r2SCAN meta-GGA gives the (1 1 4) MgNi3Pd4 surface [P4/mmm, tetragonal] a work function of 4.64 eV.
r2SCAN meta-GGA predicts that the (3 1 0) Cr5Mn4FeH10 surface [P4/m, tetragonal] has a work function of 4.13 eV.
r2SCAN meta-GGA gives the (1 1 0) Mn2RuO6 surface [P42/mnm, tetragonal] a work function of 6.52 eV.
r2SCAN meta-GGA predicts that the (01-18) Zr2Nb4Fe7 surface [R-3m, rhombohedral] has a work function of 3.66 eV.
r2SCAN meta-GGA gives the (112) surface of W3Si4 [I4/mmm] a work function of 4.24 eV.
DFT (PBEsol) gives the (3 0 1) Pd2CoIn surface [I4/mmm, tetragonal] a work function of 4.49 eV.
DFT (PBEsol) gives the (1 0 0) LaCo4Ru surface [Cmmm, orthorhombic] a work function of 3.86 eV.
r2SCAN meta-GGA gives the (105) surface of Fe6CoPt2 [I4/mmm] a work function of 4.36 eV.
r2SCAN meta-GGA predicts that the (2 2 1) YPd4Au7 surface [P-1, triclinic] has a work function of 4.55 eV.
r2SCAN meta-GGA predicts that the (0 1 0) Ti2VGa surface [Cmcm, orthorhombic] has a work function of 4.65 eV.
r2SCAN meta-GGA predicts that the (111) surface of W2Mo2CH2 [Pbam] has a work function of 4.38 eV.
r2SCAN+rVV10 gives the (2 3 1) Co4Pd surface [I4/m, tetragonal] a work function of 4.58 eV.
r2SCAN meta-GGA predicts that the (1 0 -1) NbVAs2 surface [P21/m, monoclinic] has a work function of 4.68 eV.
r2SCAN meta-GGA gives the (1 1 0) PbPtSe surface [P213, cubic] a work function of 4.17 eV.
DFT (PBEsol) predicts that the (0 4 1) Ti4O surface [Cmce, orthorhombic] has a work function of 4.01 eV.
r2SCAN+rVV10 gives the (1 1 0) MnGeSb2 surface [I-42d, tetragonal] a work function of 4.78 eV.
r2SCAN meta-GGA predicts that the (201) surface of MnRu3 [Pmmn] has a work function of 4.67 eV.
r2SCAN meta-GGA predicts that the (1 0 0) PtBe surface [P213, cubic] has a work function of 5.10 eV.
r2SCAN meta-GGA gives the (1 0 1) MnCoAl2 surface [I4/mmm, tetragonal] a work function of 3.83 eV.
r2SCAN meta-GGA predicts that the (10-12) NbMn2 surface [P63/mmc, hexagonal] has a work function of 3.91 eV.
r2SCAN meta-GGA predicts that the (1 1 0) Hf2MnCo surface [P4/mmm, tetragonal] has a work function of 4.05 eV.
r2SCAN meta-GGA gives the (20-21) NiAs-type nickel(II) telluride surface [P63/mmc, hexagonal] a work function of 4.74 eV.
r2SCAN meta-GGA gives the (2 1 1) TiNi4P2 surface [P42/mnm, tetragonal] a work function of 4.70 eV.
DFT (PBEsol) gives the (11-20) Hf2Ti5 surface [R-3m, rhombohedral] a work function of 4.31 eV.